When defect stannite Ga2S4Zn is calculated with MACE-MPA-0+D3(BJ) (machine-learned potential), the ΔE (vs. I-4 phase) is 11.62 meV atom⁻¹.